At the HSE06 level, AgZn₂GaO₄ (silver zinc gallium oxide) [I-42m, no. 121] shows a computed direct band gap of 1.94 eV and a computed band gap in the presence of spin-orbit coupling of 1.60 eV. At the HSE06 level, stillwellite-type BaBAsO₅ shows a computed direct band gap of 5.82 eV and a computed band gap in the presence of spin-orbit coupling of 5.82 eV.